Relaxed structures from a DFT study of C on O's site next to N on O's site in SiO2 (P3221)

They can include metastable forms and reference structures, such as a clean host or a free molecule. Learned potentials proposed many of the starting structures, and made any amorphous part.

A periodic cell (CNO94Si48, charge +1), relaxed in HSE06:
144
Lattice="-12.4556 4.3147 0 -2.4911 -12.9442 0 7.4733 4.3147 10.9336" pbc="T T T"
Si -6.149 -10.678 0.03
Si -8.679 -6.415 0.033
Si -13.669 -6.316 0.031
Si -8.861 2.135 0.17
O -2.311 -6.301 0.451
O -4.865 -1.659 0.63
O -12.248 -6.025 0.737
O -4.774 -10.396 0.813
O -7.284 -6.116 0.783
O -2.418 -2.581 0.804
O -9.736 -1.707 0.794
O -7.409 2.438 0.796
O 0.097 -2.021 0.991
O -9.792 -6.86 1.111
O -4.785 -6.908 1.084
O -7.293 -2.568 1.052
O -12.242 -2.38 1.054
O -4.839 1.903 1.054
O -2.252 -11.122 1.158
O -9.859 1.588 1.324
Si -1.271 -6.555 1.637
Si -3.74 -2.214 1.639
Si -11.201 -6.572 1.84
Si -6.175 -6.618 1.841
Si -6.232 2.071 1.837
Si -3.659 -10.85 1.881
Si -8.657 -2.256 1.855
Si -11.251 1.888 2.088
O -4.26 -3.58 2.315
O -6.662 -7.978 2.543
O -11.761 -7.93 2.505
O -1.601 -7.875 2.506
O -1.388 -5.253 2.603
O -9.214 -3.591 2.569
O -6.581 0.677 2.557
O -1.604 0.725 2.598
O -3.459 -1.115 2.784
O -6.104 3.237 2.946
O -3.484 -9.674 2.98
O -11.009 -5.458 2.996
O -5.935 -5.494 2.978
O 0.739 -3.744 2.97
O -8.415 -1.152 2.999
O 1.397 -1.177 3.086
Si -5.011 -4.301 3.529
Si -2.467 -8.625 3.641
Si -2.648 0.015 3.591
Si -7.624 -8.638 3.657
Si -0.597 -4.359 3.665
Si -10.089 -4.339 3.693
Si -7.48 -0.035 3.684
Si -10.086 4.277 3.687
O -3.658 1.111 4.201
O -5.923 -3.271 4.345
O -1.416 -3.139 4.3
O -8.526 -7.503 4.358
O -3.323 -7.505 4.447
O -11.087 -3.278 4.446
O -8.435 1.033 4.415
O -3.855 -4.895 4.521
O 1.472 1.031 4.492
O -1.491 -9.338 4.705
O -9.041 3.591 4.703
O -9.11 -4.987 4.798
O -6.496 -0.729 4.761
O -1.837 -0.634 4.829
O -4.21 3.605 4.778
C -0.502 -5.616 5.17
Si -3.414 -6.186 5.337
Si -3.723 2.198 5.394
Si -8.574 -6.351 5.484
Si -6.208 -2.149 5.463
Si -1.356 -2.017 5.477
Si -8.636 2.236 5.47
Si 1.382 2.263 5.525
Si 1.087 -6.665 5.724
N -1.577 -6.01 5.833
O -7.076 -6.128 6.073
O 0.137 -1.885 6.059
O -2.27 2.394 6.067
O 2.802 2.525 6.247
O 2.456 -6.018 6.257
O -7.508 -2.608 6.289
O -7.268 2.522 6.256
O -4.936 -2.013 6.432
O 2.648 -2.52 6.492
O -4.767 1.69 6.509
O -4.434 -6.446 6.562
O -2.344 -2.502 6.649
O 0.251 1.937 6.631
O -7.119 6.16 6.646
O 0.355 -7.37 6.997
Si -5.96 -6.432 7.204
Si -8.767 -2.236 7.205
Si 1.232 -2.239 7.197
Si -1.235 2.035 7.249
Si 3.893 2.045 7.346
Si -6.109 2.11 7.294
Si -1.062 -6.747 7.444
Si -3.726 -2.285 7.453
O -2.07 -7.855 7.942
O 0.746 -3.588 7.943
O -3.828 5.114 7.929
O 3.248 -7.883 7.986
O -1.638 0.65 7.97
O 3.374 0.662 7.994
O -8.396 -1.075 8.234
O 1.361 -1.027 8.249
O -6.58 0.843 8.16
O -5.804 3.377 8.236
O -6.001 -5.265 8.309
O -3.966 -3.632 8.308
O -0.977 -5.5 8.438
O -3.603 -1.029 8.446
O -1.286 3.199 8.376
O 4.034 3.142 8.523
Si 2.332 -0.001 9.034
Si -4.854 4.429 8.989
Si -0.066 -4.328 9.12
Si -7.604 0.027 9.088
Si -2.573 0.006 9.123
Si -0.379 4.291 9.122
Si 2.455 -8.639 9.172
Si -5.105 -4.303 9.239
O 3.721 -3.309 9.692
O 1.42 1.12 9.744
O -5.791 5.537 9.688
O -6.049 -3.15 9.842
O 1.499 -7.593 9.938
O -1.022 -3.301 9.896
O -3.437 1.141 9.862
O -1.277 5.342 9.932
O 0.957 -5.025 10.141
O 0.667 3.599 10.125
O -4.017 3.687 10.147
O -1.645 -0.758 10.197
O 3.17 -0.78 10.166
O 5.999 3.676 10.234
O -6.752 -0.66 10.272
O -4.439 -5.134 10.446
Si 3.667 -2.159 10.816
Si 6.333 2.235 10.895
Si -3.624 2.335 10.92
Si 1.217 2.268 10.857

A periodic cell (CNO94Si48, net moment 1 μB), relaxed in HSE06:
144
Lattice="-12.4556 4.3147 0 -2.4911 -12.9442 0 7.4733 4.3147 10.9336" pbc="T T T"
Si -6.149 -10.67 0.034
Si -8.683 -6.408 0.035
Si -13.676 -6.326 0.015
Si -8.875 2.128 0.186
O -2.325 -6.295 0.449
O -12.258 -6.022 0.723
O -4.881 -1.661 0.651
O -4.778 -10.405 0.83
O -7.3 -6.093 0.799
O -2.439 -2.569 0.784
O -9.755 -1.706 0.796
O -7.424 2.438 0.814
O -7.312 -2.57 1.03
O -12.264 -2.38 1.045
O 0.083 -2.026 0.991
O -4.848 1.903 1.049
O -2.256 -11.13 1.144
O -9.805 -6.866 1.099
O -4.805 -6.904 1.065
O -9.875 1.603 1.345
Si -3.745 -2.218 1.648
Si -1.285 -6.512 1.652
Si -11.212 -6.572 1.829
Si -6.182 -6.608 1.842
Si -8.67 -2.262 1.847
Si -6.235 2.065 1.838
Si -3.652 -10.853 1.886
Si -11.277 1.883 2.107
O -4.258 -3.581 2.328
O -6.677 -7.971 2.535
O -11.778 -7.931 2.486
O -1.619 -7.839 2.51
O -1.386 -5.181 2.56
O -9.218 -3.602 2.553
O -6.579 0.668 2.556
O -1.591 0.721 2.605
O -3.457 -1.107 2.783
O -3.468 -9.677 2.972
O -11.003 -5.471 2.989
O -5.935 -5.489 2.977
O 0.743 -3.735 2.997
O -8.413 -1.159 2.99
O -6.099 3.224 2.953
O 1.364 -1.156 3.081
Si -2.489 -8.591 3.644
Si -4.992 -4.317 3.55
Si -2.641 0.014 3.596
Si -7.621 -8.642 3.655
Si -0.592 -4.376 3.718
Si -10.087 -4.345 3.692
Si -7.481 -0.045 3.68
Si -10.104 4.286 3.675
O -1.44 -3.096 4.237
O -3.653 1.117 4.195
O -8.534 -7.53 4.372
O -3.402 -7.506 4.408
O -5.914 -3.277 4.351
O -8.431 1.031 4.409
O -3.858 -4.915 4.537
O -11.067 -3.315 4.456
O 1.474 1.053 4.484
O -1.51 -9.318 4.702
O -9.053 3.588 4.679
O -9.076 -5.007 4.762
O -6.496 -0.737 4.757
O -1.844 -0.621 4.846
O -4.195 3.607 4.77
C -0.47 -5.579 5.149
Si -3.348 -6.201 5.358
Si -3.72 2.2 5.391
Si -8.564 -6.357 5.479
Si -6.227 -2.162 5.464
Si -1.373 -2.034 5.453
Si -8.648 2.238 5.455
Si 1.375 2.288 5.515
Si 1.003 -6.633 5.672
N -1.666 -5.983 5.88
O -7.07 -6.144 6.069
O 0.113 -1.902 6.061
O -2.277 2.393 6.079
O 2.411 -6.021 6.221
O -7.281 2.532 6.246
O 2.798 2.535 6.239
O -7.549 -2.61 6.256
O 2.637 -2.51 6.476
O -4.979 -2.019 6.464
O -4.781 1.697 6.493
O -4.427 -6.472 6.559
O -2.374 -2.502 6.623
O 0.25 1.943 6.624
O -7.122 6.18 6.641
O 0.309 -7.337 6.978
Si -5.937 -6.446 7.188
Si -8.82 -2.223 7.16
Si 1.22 -2.238 7.188
Si -1.229 2.048 7.256
Si -6.122 2.118 7.282
Si 3.889 2.064 7.338
Si -1.112 -6.671 7.395
Si -3.737 -2.288 7.449
O -3.831 5.109 7.926
O 3.237 -7.865 7.981
O -2.083 -7.801 7.972
O 0.774 -3.565 7.983
O -1.632 0.665 7.983
O 3.38 0.677 7.987
O -6.591 0.852 8.149
O -8.417 -1.056 8.181
O 1.356 -0.998 8.213
O -5.814 3.384 8.223
O -5.992 -5.275 8.296
O -3.962 -3.624 8.323
O -3.599 -1.022 8.432
O -1.272 3.213 8.377
O -0.956 -5.499 8.491
O 4.028 3.154 8.521
Si 2.331 0.007 9.016
Si -4.86 4.432 8.983
Si -0.053 -4.327 9.133
Si -7.62 0.019 9.06
Si -2.577 0.012 9.121
Si -0.367 4.316 9.121
Si 2.45 -8.625 9.163
Si -5.103 -4.316 9.232
O 3.718 -3.318 9.689
O 1.428 1.127 9.74
O -5.798 5.538 9.683
O -6.055 -3.171 9.84
O 1.503 -7.585 9.946
O -1.008 -3.289 9.906
O -3.448 1.141 9.86
O -1.293 5.317 9.97
O 3.163 -0.791 10.139
O 0.676 3.606 10.121
O -4.03 3.683 10.14
O 0.978 -4.999 10.172
O -1.655 -0.752 10.2
O -6.766 -0.686 10.233
O 5.999 3.679 10.219
O -4.441 -5.145 10.442
Si 3.661 -2.162 10.808
Si 6.324 2.239 10.889
Si -3.643 2.335 10.922
Si 1.212 2.273 10.853

A periodic cell (CNO94Si48, charge +1), relaxed in DD-r2SCAN (41.7% exact exchange):
144
Lattice="-12.2604 4.2471 0 -2.4521 -12.7414 0 7.3562 4.2471 10.7833" pbc="T T T"
Si -6.029 -10.483 0.033
Si -8.516 -6.281 0.04
Si -13.43 -6.196 0.033
Si -10.91 -1.931 0.001
Si -8.688 2.139 0.17
O -2.214 -6.191 0.402
O -4.721 -1.641 0.59
O -4.628 -10.224 0.749
O -7.1 -6.027 0.737
O -11.995 -5.937 0.691
O -9.518 -1.696 0.739
O -7.217 2.412 0.73
O -2.306 -2.548 0.891
O -12.077 2.262 0.918
O -9.574 -6.755 1.144
O -4.637 -6.786 1.137
O -7.109 -2.528 1.107
O -11.998 -2.342 1.106
O -4.688 1.862 1.104
O -2.155 -10.953 1.183
O -9.625 1.583 1.354
Si -1.236 -6.471 1.619
Si -3.665 -2.204 1.646
Si -11 -6.494 1.819
Si -6.051 -6.532 1.835
Si -8.501 -2.244 1.843
Si -6.106 2.018 1.814
Si -3.578 -10.703 1.854
Si -11.038 1.85 2.06
O -4.214 -3.566 2.273
O -11.575 -7.847 2.445
O -1.6 -7.794 2.44
O -6.568 -7.89 2.49
O -9.086 -3.575 2.51
O -6.51 0.627 2.48
O -1.61 0.67 2.511
O -1.403 -5.201 2.601
O -3.45 -1.133 2.817
O 0.724 -3.711 2.899
O -6.025 3.147 2.947
O -3.448 -9.568 2.983
O -10.859 -5.411 2.994
O -5.871 -5.436 2.994
O -8.323 -1.163 3.006
O 1.356 -1.175 3.08
Si -4.973 -4.221 3.504
Si -7.525 -8.501 3.619
Si -2.467 -8.477 3.6
Si -0.603 -4.281 3.611
Si -7.407 -0.016 3.633
Si -2.626 0.018 3.552
Si -9.955 4.231 3.643
Si -9.957 -4.274 3.65
O -3.603 1.139 4.132
O -5.886 -3.152 4.243
O -1.392 -3.047 4.222
O -8.412 -7.344 4.27
O -3.317 -7.323 4.33
O -8.347 1.089 4.299
O -10.946 -3.198 4.358
O 1.412 1.09 4.373
O -3.846 -4.753 4.542
O -1.512 -9.119 4.711
O -6.442 -0.646 4.747
O -8.944 3.604 4.71
O -8.993 -4.87 4.78
O -1.804 -0.579 4.795
O -4.169 3.586 4.767
C -0.497 -5.504 5.121
Si -3.374 -6.064 5.286
Si -3.645 2.191 5.341
Si -8.438 -6.232 5.421
Si -6.091 -2.063 5.394
Si -1.298 -1.954 5.407
Si -8.488 2.24 5.401
Si 1.359 2.263 5.457
Si 1.08 -6.548 5.648
N -1.565 -5.908 5.774
O 0.202 -1.845 5.943
O -6.945 -6.022 5.985
O -2.188 2.382 5.973
O -7.087 2.488 6.115
O 2.791 2.491 6.134
O 2.46 -5.939 6.153
O -7.308 -2.538 6.304
O -4.762 -1.943 6.261
O -4.352 -6.375 6.516
O 2.671 -2.479 6.467
O -4.633 1.654 6.476
O -2.227 -2.454 6.605
O 0.284 1.892 6.587
O -6.982 6.046 6.59
O 0.365 -7.246 6.914
Si -5.873 -6.372 7.125
Si -8.623 -2.237 7.139
Si 1.234 -2.233 7.112
Si -6.007 2.03 7.199
Si -1.204 1.982 7.168
Si -3.635 -2.268 7.341
Si 3.83 1.984 7.252
Si -1.056 -6.663 7.357
O -2.036 -7.792 7.822
O 3.177 -7.842 7.832
O 0.713 -3.593 7.787
O -1.643 0.598 7.838
O -3.816 4.967 7.791
O 3.28 0.607 7.853
O -6.541 0.742 7.969
O -3.942 -3.631 8.119
O 3.91 -5.38 8.243
O 1.308 -1.071 8.205
O -5.754 3.241 8.207
O -5.936 -5.258 8.267
O -1.28 3.101 8.321
O -0.995 -5.452 8.376
O -3.557 -1.073 8.393
O 3.932 3.045 8.449
Si 2.262 -0.004 8.929
Si -4.82 4.339 8.886
Si 2.382 -8.518 9.048
Si -0.097 -4.256 8.996
Si -7.53 0.012 8.983
Si -2.56 0.007 9.015
Si -0.394 4.221 9.021
Si -5.045 -4.24 9.112
O 3.641 -3.21 9.549
O -5.748 5.469 9.53
O 1.364 1.14 9.589
O -1.032 -3.182 9.706
O -5.964 -3.059 9.667
O -3.429 1.16 9.691
O 1.454 -7.424 9.753
O -1.283 5.309 9.765
O 0.904 -4.891 10.059
O -1.634 -0.679 10.126
O 3.104 -0.717 10.084
O 0.633 3.584 10.06
O 5.867 3.642 10.137
O -3.978 3.676 10.072
O -6.657 -0.606 10.176
O -4.357 -4.992 10.343
Si 3.633 -2.091 10.687
Si 1.219 2.253 10.729
Si 6.252 2.212 10.757

A periodic cell (CNO94Si48, net moment 1 μB), relaxed in DD-r2SCAN (41.7% exact exchange):
144
Lattice="-12.2604 4.2471 0 -2.4521 -12.7414 0 7.3562 4.2471 10.7833" pbc="T T T"
Si -6.024 -10.475 0.04
Si -8.516 -6.28 0.042
Si -13.432 -6.204 0.019
Si -10.922 -1.933 0.008
Si -8.696 2.136 0.188
O -2.219 -6.191 0.401
O -4.731 -1.64 0.616
O -11.998 -5.935 0.68
O -9.528 -1.698 0.744
O -7.225 2.414 0.749
O -4.625 -10.231 0.765
O -7.109 -6.015 0.751
O -2.321 -2.536 0.876
O -12.085 2.256 0.918
O -9.581 -6.767 1.134
O -4.647 -6.785 1.126
O -7.12 -2.534 1.095
O -12.011 -2.339 1.107
O -4.689 1.858 1.104
O -2.151 -10.958 1.175
O -9.634 1.6 1.377
Si -1.245 -6.426 1.64
Si -3.664 -2.207 1.662
Si -11.004 -6.497 1.809
Si -6.052 -6.526 1.84
Si -8.507 -2.253 1.84
Si -6.104 2.012 1.817
Si -3.566 -10.702 1.862
Si -11.058 1.847 2.079
O -4.207 -3.566 2.291
O -11.59 -7.849 2.43
O -6.574 -7.887 2.489
O -1.611 -7.755 2.454
O -9.082 -3.59 2.498
O -6.507 0.619 2.481
O -1.591 0.669 2.523
O -1.403 -5.125 2.561
O -3.442 -1.124 2.822
O 0.734 -3.703 2.923
O -3.43 -9.565 2.978
O -10.845 -5.428 2.989
O -5.871 -5.431 2.992
O -8.318 -1.172 3.002
O -6.014 3.135 2.957
O 1.328 -1.154 3.077
Si -4.954 -4.237 3.528
Si -7.518 -8.507 3.622
Si -2.484 -8.442 3.608
Si -7.406 -0.025 3.633
Si -2.611 0.019 3.563
Si -9.969 4.239 3.634
Si -9.949 -4.283 3.652
Si -0.593 -4.293 3.665
O -3.591 1.145 4.133
O -5.879 -3.159 4.249
O -1.405 -3.002 4.165
O -8.416 -7.368 4.285
O -3.387 -7.322 4.301
O -8.34 1.085 4.299
O -10.926 -3.237 4.364
O 1.417 1.108 4.37
O -3.853 -4.774 4.564
O -1.529 -9.105 4.712
O -6.437 -0.653 4.743
O -8.949 3.601 4.689
O -8.958 -4.888 4.754
O -1.801 -0.566 4.815
O -4.155 3.587 4.768
C -0.455 -5.457 5.105
Si -3.31 -6.078 5.312
Si -3.638 2.192 5.345
Si -8.427 -6.24 5.421
Si -6.105 -2.074 5.396
Si -1.304 -1.969 5.389
Si -8.493 2.243 5.392
Si 1.355 2.285 5.452
Si 1.004 -6.516 5.598
N -1.647 -5.883 5.825
O 0.191 -1.859 5.946
O -6.938 -6.039 5.987
O -2.189 2.383 5.991
O 2.422 -5.943 6.117
O -7.091 2.5 6.107
O 2.789 2.499 6.13
O -7.344 -2.536 6.279
O -4.793 -1.949 6.29
O -4.347 -6.406 6.517
O 2.671 -2.465 6.463
O -4.64 1.656 6.469
O -2.243 -2.451 6.586
O 0.287 1.895 6.585
O -6.983 6.061 6.59
O 0.327 -7.215 6.895
Si -5.85 -6.39 7.116
Si -8.673 -2.227 7.097
Si 1.23 -2.233 7.11
Si -6.015 2.033 7.192
Si -1.194 1.994 7.181
Si 3.828 2.001 7.249
Si -1.099 -6.592 7.312
Si -3.638 -2.274 7.34
O 3.165 -7.833 7.822
O 0.748 -3.576 7.829
O 3.288 0.618 7.85
O -3.82 4.956 7.79
O -2.039 -7.746 7.852
O -1.635 0.611 7.855
O -6.554 0.743 7.953
O -3.935 -3.629 8.132
O 3.885 -5.37 8.204
O 1.306 -1.046 8.183
O -5.76 3.238 8.206
O -5.926 -5.274 8.262
O -1.26 3.112 8.33
O -0.964 -5.458 8.433
O -3.548 -1.071 8.387
O 3.927 3.053 8.454
Si 2.265 0.003 8.919
Si -4.824 4.337 8.885
Si 2.381 -8.506 9.041
Si -0.08 -4.258 9.013
Si -7.546 0.002 8.96
Si -2.56 0.01 9.02
Si -0.378 4.245 9.024
Si -5.04 -4.254 9.109
O 3.641 -3.215 9.546
O -5.753 5.465 9.529
O 1.377 1.149 9.59
O -1.017 -3.171 9.71
O -5.965 -3.078 9.666
O -3.437 1.157 9.696
O 1.465 -7.414 9.762
O -1.296 5.291 9.8
O 0.925 -4.865 10.097
O -1.64 -0.675 10.136
O 3.103 -0.724 10.069
O -6.668 -0.629 10.144
O 0.642 3.592 10.068
O 5.873 3.643 10.121
O -3.985 3.671 10.07
O -4.357 -4.998 10.347
Si 3.633 -2.094 10.683
Si 1.219 2.259 10.733
Si 6.248 2.214 10.753

A periodic cell (CNO94Si48, net moment 1 μB), relaxed in r2SCAN:
144
Lattice="-12.2978 4.2601 0 -2.4596 -12.7802 0 7.3787 4.2601 10.8319" pbc="T T T"
Si -6.037 -10.503 0.039
Si -8.534 -6.288 0.04
Si -13.465 -6.215 0.018
Si -10.953 -1.937 0.01
Si -8.702 2.166 0.177
O -2.186 -6.2 0.373
O -4.706 -1.635 0.597
O -4.608 -10.254 0.735
O -7.095 -6.031 0.722
O -12.005 -5.948 0.66
O -9.524 -1.705 0.711
O -7.206 2.443 0.715
O -2.29 -2.554 0.934
O -12.075 2.275 0.88
O -7.104 -2.545 1.13
O -4.667 1.838 1.142
O -2.127 -11.002 1.203
O -9.577 -6.798 1.165
O -4.619 -6.807 1.159
O -12.016 -2.356 1.152
O -9.619 1.607 1.394
Si -1.241 -6.453 1.65
Si -3.668 -2.221 1.685
Si -6.057 -6.556 1.846
Si -11.027 -6.528 1.818
Si -8.525 -2.272 1.845
Si -6.113 2.008 1.822
Si -3.571 -10.747 1.866
Si -11.072 1.847 2.076
O -4.232 -3.601 2.29
O -11.619 -7.901 2.424
O -1.623 -7.805 2.448
O -6.587 -7.941 2.478
O -9.106 -3.636 2.477
O -6.549 0.595 2.462
O -1.603 0.641 2.507
O -1.439 -5.144 2.58
O 0.75 -3.739 2.909
O -3.488 -1.14 2.876
O -3.468 -9.611 3.011
O -10.901 -5.461 3.023
O -5.916 -5.463 3.028
O -8.382 -1.192 3.035
O -6.048 3.126 2.989
O 1.316 -1.168 3.103
Si -7.547 -8.532 3.636
Si -2.512 -8.466 3.625
Si -4.996 -4.244 3.55
Si -7.46 -0.019 3.642
Si -2.628 0.021 3.586
Si -9.987 -4.295 3.662
Si -0.593 -4.304 3.676
Si -10.011 4.256 3.65
O -3.61 1.174 4.142
O -5.943 -3.145 4.244
O -1.407 -2.986 4.16
O -8.46 -7.368 4.273
O -3.428 -7.32 4.297
O -10.974 -3.218 4.348
O -8.408 1.113 4.287
O 1.389 1.135 4.356
O -3.89 -4.753 4.623
O -8.991 3.647 4.745
O -1.552 -9.101 4.762
O -8.991 -4.873 4.797
O -6.481 -0.616 4.783
O -4.173 3.629 4.816
O -1.801 -0.54 4.859
C -0.451 -5.455 5.129
Si -3.333 -6.086 5.342
Si -8.453 -6.251 5.441
Si -6.115 -2.054 5.418
Si -1.286 -1.964 5.412
Si -3.638 2.217 5.378
Si -8.517 2.262 5.418
Si 1.356 2.301 5.475
Si 1.017 -6.515 5.613
N -1.651 -5.894 5.851
O -6.944 -6.047 5.998
O 0.23 -1.849 5.955
O -2.167 2.419 6.007
O 2.463 -5.953 6.122
O -7.081 2.511 6.099
O 2.817 2.513 6.13
O -4.75 -1.917 6.255
O -7.315 -2.536 6.369
O 2.712 -2.484 6.53
O -4.622 1.651 6.527
O -4.352 -6.446 6.573
O -2.204 -2.474 6.637
O 0.311 1.881 6.64
O -6.987 6.058 6.631
O 0.352 -7.239 6.925
Si -8.692 -2.246 7.143
Si -5.877 -6.428 7.157
Si 1.244 -2.254 7.153
Si -6.032 2.015 7.221
Si -1.191 1.992 7.221
Si -1.096 -6.627 7.343
Si 3.839 1.991 7.275
Si -3.634 -2.289 7.354
O 3.174 -7.898 7.831
O 0.744 -3.624 7.841
O -3.857 4.932 7.807
O -2.034 -7.814 7.858
O -1.652 0.587 7.872
O 3.286 0.589 7.859
O -6.592 0.692 7.945
O -3.971 -3.672 8.113
O 3.845 -5.414 8.299
O -5.978 -5.323 8.333
O 1.288 -1.076 8.261
O -5.817 3.21 8.28
O -3.575 -1.103 8.445
O -1.274 3.098 8.402
O -0.996 -5.497 8.494
O 3.913 3.04 8.506
Si -4.868 4.336 8.931
Si -7.588 -0.002 9.006
Si 2.262 0.004 8.966
Si 2.372 -8.539 9.076
Si -5.07 -4.266 9.14
Si -0.1 -4.275 9.053
Si -2.585 0.006 9.062
Si -0.377 4.258 9.069
O 3.637 -3.196 9.57
O 1.36 1.174 9.614
O -5.814 5.484 9.555
O -1.052 -3.16 9.722
O -6.004 -3.069 9.681
O -3.488 1.168 9.718
O 1.443 -7.422 9.774
O -1.31 5.338 9.812
O 3.119 -0.686 10.147
O 0.651 3.639 10.147
O -4.012 3.704 10.144
O 0.908 -4.855 10.171
O -6.69 -0.602 10.213
O -1.649 -0.644 10.208
O 5.877 3.672 10.187
O -4.358 -4.972 10.404
Si 3.662 -2.081 10.735
Si 6.272 2.225 10.805
Si 1.238 2.279 10.787
